First-principles data

Na3AlF6 (space group P21/c), Ga substituting for Al, 1 in 4 by vdW-DF -> theoretical widest gap near the Fermi level 6.964 eV, theoretical gap between filled and empty levels 6.964 eV
CsVP2S7 (space group C2) by HSE06 -> theoretical widest gap near the Fermi level 2.360 eV, theoretical gap between filled and empty levels 2.360 eV, largest spin moment on one atom 1.843 μB
CdCoC2O6 (space group R-3), neutral cadmium-on-cobalt antisite defect (Cd_Co), 40-atom simulation cell by HSE06 (remark: doubtful) -> theoretical widest gap near the Fermi level 4.392 eV
ordered Cd0.5Zn0.5Se0.25Te0.75 (space group P-4m2), antimony substituting for tellurium (Sb_Te) (next to 2 Cd and 2 Zn), 1/12 substitution by rev-vdW-DF2 -> theoretical widest gap near the Fermi level 0.349 eV, theoretical gap between filled and empty levels 0.000 eV